Simulation summary

We ran MACE-MPA-0 (machine-learned potential) on NbMoPt2 [Pm] (+2% biaxial strain in the (001) plane) and found that its atomic volume is 16.2 Å^3/atom.

When Nb3Ir [Pm-3n] (-1.2% biaxial strain in the (001) plane) is calculated with r2SCAN meta-GGA, the strain energy is 8.454 meV/atom and the ⟨σ∥⟩ (tension positive) is -6.308 GPa.

We ran DFT (PBE) on Pd5In3 [Pbam] and found that its first-shell Pd bond distance (max.) is 3.417 Å.

When HfVS4 [I-4m2] (at 5 GPa) is calculated with DFT (PBEsol), the net magnetic moment μ is 0.05 Bohr magnetons per atom.

We ran DFT (PBEsol) on BaSnGe3O9 [P-6c2] (+1.2% biaxial strain in the (10-10) plane) (remark: doubtful) and found that its hole effective mass (harmonic mean over directions) is 3.284 m_e.

We ran HSEsol on HfZrO4 [C2/m] (on the lattice of HfTiO4) and found that its calculated smallest valence-to-conduction band gap at the same k-point is 6.122 eV.

When MoPAs [Cm] (+2.4% uniaxial strain along [100]) is calculated with DFT (PBEsol), the atomic volume is 15.7 Å^3/atom.

We ran DFT (PBEsol) on HfZrGe2O8 [I-4] (-1.5% uniaxial strain along [001]) and found that its strain energy is 2.136 meV/atom and its uniaxial stress σ (positive in tension) is -4.217 GPa.